Computed values

Q: What does HSE06-D3(BJ)//r²SCAN+rVV10 give for the reaction [C4H12NSi]* + Mo(C6H6)2 → [C4H12NSi]Mo(C6H6)* + C6H6 at a full inhibitor layer of bis(dimethylamino)dimethylsilane (bound by SiMe2(NMe2)2 + H* → SiC4H12N* + C2H7N; 2.1 per nm²) on OH-terminated amorphous SiO2 (4.1 OH nm⁻²) (lateral cell area: 1.45 nm²) (remark: not checked against measurements; a structure isn't fully relaxed; one patch of a glass that a learned potential made; the slab has a lower form)?
A: The net reaction energy with reactants and products at infinite separation is 1.91 eV.

Task: estimate the scalar-relativistic CCSD(T) result for an isolated system of one neutral chromium atom and one neutral zirconium atom (state: lowest found, energy reference: free atoms) (remark: not checked against measurements; less sure, as one determinant describes the pair poorly).
Answer: pair interaction energy at an interatomic distance of 1.6 Å 2.059 eV

Q: What does ωB97X-D3(BJ) give for the activated complex in the gas-phase protolytic reaction between IrF6 and HI that yields IrF5I and HF (quartet path, step 2 of 2)?
A: The hydrogen–fluorine distance for the bond that the reaction forms is 0.95 Å and the Mayer bond order (MBO) of the H–F bond created during the reaction is 0.87.

Task: estimate the PBEsol + Landauer transport result for the asymmetric 70.5° tilt grain boundary about [110], (0 0 1)/(-2 2 1) in bcc Mo (remark: the same calculation in r2SCAN missed its lab check; a form of nearly equal energy has another resistance).
Answer: AR 0.848 fΩ m², mean electron reflectivity seen from the (0 0 1) grain 52.4 %, mean electron reflectivity seen from the (-2 2 1) grain 50.7 % and Landauer G/A 0.6078 ×10¹⁵ S/m²

Task: estimate the RPBE//rev-vdW-DF2 result for Mo(PF3)5 adsorbed on Si-terminated tetragonal MoSi2(112) (remark: the same calculation in rev-vdW-DF2 missed its lab check).
Answer: E_f (vs. Mo(s), HF(g), PH3(g), H2(g)) -5.99 eV

Q: What does r²SCAN+rVV10 give for wurtzite AlN with Ca on 8.33% of the cation sites and Ti on 8.33% of the cation sites ((0001) film at -1% biaxial strain, one quasi-random Al40Ca4Ti4N48 cell) (remark: the same calculation in HSE06 missed its lab check)?
A: The calculated band gap (counting any defect levels) is 1.99 eV.

Task: estimate the rev-vdW-DF2 result for AlH3(N(CH3)3) adsorbed on Al-terminated θ-CuAl2(001) precovered with 2.2 dmap per nm² (1.83 nm² cell, dmap: 1-dimethylamino-2-propoxide) (remark: the surface itself rearranges).
Answer: net Bader charge of the adsorbate -0.32 e, adsorption-induced work function change -0.45 eV and highest adsorbate normal-mode frequency (harmonic approximation) 3045 cm⁻¹

Q: What does DFT (PBEsol) give for interstitial F in a stack of amorphous HfO2 and amorphous SiO2 between TiN(001) electrodes with 1.7 more O per nm² (1.8 Å from the electrode's outer plane at interface 1 (with the amorphous HfO2), 8.6×10¹³ per cm²) (remark: one site in one model)?
A: The Bader electrons gained by the electrode from the defect is -0.53 and the Bader charge of the F atom is -0.75 e.

Q: What does r²SCAN+rVV10 give for a full inhibitor layer of butanal (bound by butanal → C4H7O* + ½ H2) on bare Ru(0001) (1.57 nm² cell, 3.8 molecules per nm²) (remark: this method missed its lab check on layers' densities and losses)?
A: The mean reaction energy per molecule is -1.45 eV and the reaction energy for refilling the vacancy left by the most weakly bound molecule is -1.18 eV.

Q: What does LAK on r²SCAN geometries give for an O atom (bonded to 3 Ga; 2.73 Å from the defect) at an O vacancy (charge +2; the missing O was bonded to 1 In, 1 Ga and 1 Zn; nearest metals Ga at 2.2 Å, In at 2.3 Å, Zn at 2.3 Å, Zn at 2.7 Å and Zn at 3.2 Å) in melt-quenched amorphous InGaZnO4 (quench rate 3 K/ps) (remark: such values missed their lab check; a learned potential made the glass)?
A: The NQCC C_Q for ¹⁷O is 4.85 MHz.

Task: estimate the harmonic transition-state theory on RPBE//rev-vdW-DF2 result for the reaction Al(C2H5)2(Cp)* → Al(C2H5)(Cp)* + C2H5* on Al/Sc-terminated Al3Sc(111).
Answer: log10 kb (s⁻¹ per site, unit coverages) at 300 °C 6.7 and log10 of the reactive sticking coefficient at 300 °C -11.8

Task: estimate the r2SCAN meta-GGA result for ordered Ti-for-Si substitution (1 per 16 Si sites) in Si [Fd-3m, no. 227] (Si15Ti (F-43m), uncharged cell, stretched in the [111] direction with all other strains free to relax).
Answer: true tensile stress at 15% strain 17.0 GPa, true tensile stress at 17.5% strain 18.1 GPa, true tensile stress at 18.4% strain 18.1 GPa, true tensile stress at 20% strain 17.9 GPa and true tensile stress at 22.5% strain 16.2 GPa

Q: What does rev-vdW-DF2 give for solid Ti(C14H25N2)2(NMe2)2 (C14H25N2 has SMILES CC(=NC1CCCCC1)[N-]C1CCCCC1) (molecular crystal, space group P21, 2 formula units per primitive cell)?
A: The Ti-N bond length (avg.) is 2.109 Å, the shortest intermolecular C···H distance is 2.76 Å, the closest intermolecular H···H contact is 2.22 Å and the closest intermolecular C···C contact is 3.61 Å.

Task: estimate the scalar-relativistic Hartree-Fock result for an isolated system of one neutral lithium atom and one neutral lutetium atom (state: lowest found, energy reference: free atoms) (remark: not checked against measurements).
Answer: pair interaction energy at an interatomic distance of 0.9 Å 52.24 eV, pair interaction energy at an interatomic distance of 1 Å 34.86 eV, pair interaction energy at an interatomic distance of 1.1 Å 23.43 eV, pair interaction energy at an interatomic distance of 1.2 Å 15.92 eV, pair interaction energy at an interatomic distance of 1.3 Å 11.00 eV and pair interaction energy at an interatomic distance of 1.4 Å 7.751 eV

Q: What does r²SCAN+rVV10//rev-vdW-DF2 give for cleavage of Ti(C6H6)2* into Ti(C6H6)* and C6H6* on γ-TiAl(110) terminated by Al (remark: the same calculation in rev-vdW-DF2 missed its lab check; the energy of spin polarization is rev-vdW-DF2's; the saddle is mainly another motion than the bond's breaking; the slab's lower magnetic state isn't used)?
A: The activation energy (Ea) relative to the adsorbed reactant state is 1.14 eV and the transition-state energy referenced to the vapor-phase reactant is 0.39 eV.

Q: What does ωB97M-V/SMD//B3LYP-D4 give for the aqueous cleavage of the Si-O bond of Si(CH(CH3)2)(OH)2-OSiH3 (a cluster model of a low-k film or a silane's monolayer) by HF with H3O⁺ (3 further explicit waters, etchant at 1 mol/L, its parts already together, an alternative to the lowest path found, associative path) (remark: this method missed its lab check)?
A: The Gibbs free energy of activation ΔG‡ at 25 °C for the greatest climb from the reactants or any previously reached minimum is 70.9 kJ/mol.